Computed values

With GGA-PBE, we obtain for a free-standing 2D crystal of Pb<sub>2</sub>SeS (remark: doubtful: the cell and its end members may not have kept one structure) an enthalpy of mixing from the two-dimensional end members PbSe and PbS of the same structure type of 0.778 meV/atom.